[r2SCAN] cubic ordered Ga0.875Al0.125As [F-43m, No. 216], phosphorus at the gallium position (PGa), ordered compound, not a random alloy, Wyckoff site 4a, 4 × As at d_avg = 2.46 Å: no. of unpaired e⁻ (charge +2) = 0.0, no. of unpaired e⁻ (charge +1) = 1, no. of unpaired e⁻ (charge 0) = 0.0, P site-projected magnetic moment inside the PAW augmentation sphere, defect charge +1 = 0.10 μB
[r2SCAN on HSE06 geometries] monoclinic HfO2 [P2_1/c, No. 14], strontium at the hafnium position next to tungsten at the hafnium position (SrHf–WHf), charge -2, spin 1, about C1 symmetry, nucleus: Sr with 7 O at 2.27 to 2.47 Å, part of the defect, 3.34 Å from the atom with the most spin: nuclear quadrupole coupling constant of ⁸⁷Sr = 51.5 MHz, spin density integrated over the atom's Voronoi cell = 0.001 electrons
[r2SCAN+rVV10//rev-vdW-DF2] surface-bound CH3NH2 on aluminum-terminated NiAl(100) (remark: the same calculation in rev-vdW-DF2 missed its lab check): adsorption energy E_ads (negative = bound) = -1.60 eV, E_form (ref. CH4(g), NH3(g), H2(g)) = -0.45 eV
[BEEF-vdW on rescaled rev-vdW-DF2 geometries] substitutional F at a site 0.3 Å below the Ru(10-11) surface, F moves off-site on relaxation (remark: the same calculation in rev-vdW-DF2 missed its lab check on pure metals): substitutional formation energy E_f (μ_F from gaseous HF minus 1/2 H2, μ_Ru from bulk solid Ru) = 0.44 eV, segregation energy relative to the equivalent site 4.4 Å below the surface (negative if this site is favored) = -3.94 eV
[r2SCAN] 4H-SiC, sulfur at the carbon position next to vanadium at the silicon position, ground-state configuration in each charge state (remark: not checked against measurements): P_min (q = +2, EF at VBM), lowest principal value of the elastic dipole tensor Pij (P > 0 for expansion) = 0.9 eV, P2 (principal elastic dipole components ordered P1 ≤ P2 ≤ P3, positive = expansive), q = +2, EF = E_VBM = 24.4 eV, highest elastic dipole principal value for the defect with charge +2, Fermi level at the top of the valence band (expansion positive) = 24.8 eV
[r2SCAN + a Boltzmann size-effect model] ScPtGa [Pnma], (100) top surface, current in that plane and perpendicular to [010], single crystal with fully diffuse surfaces (remark: not checked against measurements; its bulk resistivity comes from a calculation that missed its lab check): resistivity at 295 K for a film thickness of 5 nm = 55.7 micro-ohm cm, resistivity at 295 K for a film thickness of 10 nm = 49.0 micro-ohm cm, resistivity at 295 K for a film thickness of 20 nm = 45.3 micro-ohm cm
[r2SCAN+rVV10] (-111) facet of monoclinic ZrO2 hydroxylated to 4.5 bridging OH sites per nm², band of the antisymmetric Si-C stretch of CH3 bonded to Si (mixed with the rock of CH3 bonded to Si; 2 modes per cell) at the reacting site after the step O-H* + SiMe3(NMe2) → O-SiMe3* + HNMe2, lateral cell size 1.3 nm² (remark: not checked against measurements; the product may have lower forms): IR intensity per cell with the field normal to the surface = 0.2 km/mol
[LAK on r2SCAN geometries] non-crystalline In–Ga–Zn oxide with [In]:[Ga]:[Zn] = 4:1:1, In atom (bonded to 6 O; 2.98 Å from the defect) at interstitial H (charge +1; as a hydroxyl; nearest metals In at 2.5 Å, In at 2.5 Å, In at 2.8 Å, In at 3.0 Å and In at 3.3 Å) (remark: such values missed their lab check, which had only other elements; a learned potential made the glass): ¹¹⁵In NMR quadrupolar coupling parameter C_Q = 125 MHz
[rev-vdW-DF2] cluster of 2 Mn atoms on adsorbate-free Si(100) in the p(2×2) buckled-dimer reconstruction, lowest-energy structure found, unreacted with the surface (remark: the same calculation in r2SCAN+rVV10 missed its lab check): cohesive energy per atom of the adsorbed cluster, including its bonding to the surface, vs. free atoms (positive = bound) = 2.95 eV
[r2SCAN+rVV10] bare Cu(110), reaction Ti(NMe2)4 → Ti(NMe2)3* + NMe2* (dissociative adsorption), 1.08 nm² cell (remark: a structure isn't fully relaxed; crowded by its periodic images): transition-state interatomic distance of the Ti–N bond broken in the reaction = 2.80 Å, lower limit of the transition-state imaginary frequency = 141 cm-1
[PBEsol] cubic Ta [Im-3m, No. 229], Al solute substituting for Ta at the screw dislocation with Burgers vector 1/2⟨111⟩, b = 1/2⟨111⟩, line direction ⟨111⟩, defect spacing of 8.5 Å along the line: shortest interatomic distance to Al at the core = 2.76 Å, net charge of Al at the dislocation core from Löwdin population analysis = -0.57 e, distance of the lowest-energy site from the dislocation core centre = 3.0 Å, excess Voronoi volume of the lowest-energy site, evaluated in the undecorated dislocation core = 0.6 %
[LAK on r2SCAN geometries] non-crystalline In–Ga–Zn oxide with [In]:[Ga]:[Zn] = 2:1:3, O atom (bonded to 1 In and 3 Zn; 2.45 Å from the defect) at an O vacancy with one H 3.7 Å away (charge +1; as H on metal; the missing O was bonded to 3 In and 2 Zn; the metals nearest to the vacant site are Zn at 2.2 Å, In at 2.2 Å, In at 2.3 Å, In at 2.5 Å and Zn at 2.5 Å) (remark: such values missed their lab check; a learned potential made the glass): C_Q(¹⁷O) = -1.81 MHz
[PBEsol] wurtzite ZnO [P63mc], interstitial Ni, charge +2, 2 unpaired electrons: smallest eigenvalue of the on-site force-constant matrix of Ni = 8.8 eV/Å², Ni self-force constant in the principal direction of intermediate stiffness = 12.9 eV/Å², on-site force constant of Ni along the stiffest direction = 12.9 eV/Å²
[HSE06 ΔSCF on r2SCAN geometries] amorphous InGaZnO4 generated with a cooling rate of 3 K/ps, Ga atom (neighbours O at 1.85, 1.88, 1.92, 1.94 and 2.23 Å; nearest metal Zn at 2.91 Å; 2.34 Å from the defect) at an O vacancy (charge +2; the missing O was bonded to 2 In and 1 Ga; nearest metals Ga at 2.3 Å, In at 2.5 Å, Zn at 2.6 Å, In at 2.9 Å and Zn at 3.2 Å) (remark: not checked against measurements; a learned potential made the glass; includes a lasting rearrangement of the glass; without the cell's charged background, about 0.2 eV higher per unit of positive charge): Ga 2p chemical shift in binding energy, referenced to the average of all Ga sites in the defect-free film = 0.38 eV
[PBEsol ΔSCF on r2SCAN+rVV10 geometries] (101) surface of α-cristobalite SiO2 with OCH3 at a coverage of 4.9 nm⁻², surface C atom (bonded to 3 H, and to C of the adsorbate; 1.6 Å above the adsorbate-free surface's top heavy atom) beside reacted AlMe3 (split into C2H6Al (on O) and C2H6 (with CH3 from the slab, with no bond to the surface)), surface coverage 0.61 nm⁻² (remark: its lab check passed, but had no case like this; other products may be lower): C 1s BE (vs. E_vac of the adsorbate-free surface, one-point calibration to experiment) = 289.43 eV
[HSE06 on r2SCAN geometries] non-crystalline In–Ga–Zn oxide with [In]:[Ga]:[Zn] = 10:1:1, O atom (bonded to 3 In and 1 Zn; 3.62 Å from the defect) at an O vacancy (charge +2; the missing O was bonded to 4 In; nearest metals In at 2.0 Å, In at 2.2 Å, In at 2.3 Å, In at 2.3 Å and Ga at 3.4 Å) (remark: such values missed their lab check; a learned potential made the glass; the sign means little, as η is near 1): C_Q(¹⁷O) = 3.03 MHz